Calculated properties

DD-RSH-CAM run on CdAlSbTe (R3m), Cd-site vacancy (remark: further charges may be stable) finished: (-1/-2) CTL above the VBM = 0.83 eV, (-1/-2) CTL below the CBM = 1.15 eV
r2SCAN+rVV10 run on Zn3BeTe4 (I-42m), (110) face, outermost layer Te, subsurface 2 Zn, from the bulk band edges finished: electron affinity = 3.07 eV
r2SCAN with HSE06 band edges run on wolframite-type scandium niobate, F at the O position, Wyckoff position 4g (0.28, 0.39, 0.06) finished: number of unpaired electrons per defect of charge +1 = 0.00, number of unpaired electrons per defect of charge 0 = 1
r2SCAN+U run on MnTi4(PO4)6 (R-3) finished: heat of formation = -2.80 eV atom⁻¹
r2SCAN+rVV10 with HSE06 band edges run on ordered Sb2Se1.5S1.5 (Pmc21), Sn at the Sb position, crystallographic site 2b, atomic coordinates (0.5, 0.42, 0.94) (remark: further charges may be stable) finished: (+1/-1) CTL above the VBM = 0.50 eV, (+1/-1) CTL below the CBM = 0.99 eV
r2SCAN+rVV10 with HSE06 band edges run on ordered Mg0.8Zn0.2Se (R3m) finished: n-type doping limit below the CBM = -0.20 eV
r2SCAN with HSE06 band edges run on ordered Ga0.75Al0.25P (P-43m), H interstitial, under the most favorable growth conditions for the defect finished: formation energy for EF in the middle of the band gap = 2.16 eV
HSE06 run on InGa7As8 (F-43m), interstitial H finished: (+1/-1) CTL above the VBM = 0.86 eV, (+1/-1) CTL below the CBM = 0.19 eV
r2SCAN+rVV10 run on BaMg2P2 (P-3m1), (0001) face, outermost layer Mg, subsurface P finished: outward shift δz of outer Mg atoms with respect to mid-slab = -0.14 Å
r2SCAN+U+rVV10 run on MnSnCl4 (Pmn21) finished: monolayer EA = 2.81 eV, layer thickness d (between outermost atomic centres) = 3.47 Å, interlayer distance in the bulk crystal = 4.37 Å, shortest distance between atoms in adjacent layers = 3.13 Å
r²SCAN run on NdFe4Sb12 (Im-3), (110) surface, ending in half a plane of Sb over Sb finished: vacuum work function = 4.69 eV
r2SCAN with HSE06 band edges run on tetragonal arsenic(V) oxide, Cr at the As position, Wyckoff 4a, (x, y, z) = (0.72, 0.72, 0), μi fixed by the compound's decomposition products finished: formation energy for EF in the middle of the band gap = 1.37 eV
HSE06 run on Cs2LiAl3F12 (R-3m), interstitial F finished: (+1/0) CTL above the VBM = 1.48 eV, (+1/0) CTL below the CBM = 8.13 eV, (0/-1) CTL above the VBM = 2.77 eV, (0/-1) CTL below the CBM = 6.84 eV
HSE06 run on GaN (gallium(III) nitride), F at the N position neighboring a H interstitial finished: binding energy for F_N^•• + H_i^• -> (F_N–H_i)^••• (positive = bound) = -0.80 eV, binding energy for F_N^× + H_i^• -> (F_N–H_i)^• (positive = bound) = 2.20 eV
r²SCAN run on AlN (aluminum nitride), Sc at the Al position neighboring a H interstitial finished: metastable (+1/0) CTL above the VBM = 3.61 eV, metastable (0/-1) CTL above the VBM = 1.57 eV
r2SCAN+rVV10 with HSE06 band edges run on HgCd2S3 (Cc), F at the S position, on the 4a site, fractional coordinates 0.37, 0.42, 0.12 finished: (+1/-1) CTL above the VBM = 1.38 eV, (+1/-1) CTL below the CBM = 0.14 eV